Computed values

trigonal CdHgSSe (P3m1, trigonal) was studied in r²SCAN, where its lowest optical phonon at the zone centre (negative if imaginary) equals 25.47 cm⁻¹.

Within PBE+D3(BJ), hexagonal KPb₂PCl₂ (P-6m2, hexagonal) (at 2 GPa) is found to have a lowest optical phonon at the zone centre (negative if imaginary) of 49.62 cm⁻¹.

SnSiO4 (Cc) was studied in MACE-MPA-0+D3(BJ) (machine-learned potential), where its lowest optical phonon at the zone centre (negative if imaginary) equals 40.89 cm⁻¹.

Within PET-OMat-S (machine-learned potential), orthorhombic intermetallic Ag₃In₅ (Amm2, orthorhombic) is found to have a lowest optical phonon at the zone centre (negative if imaginary) of 23.07 cm⁻¹.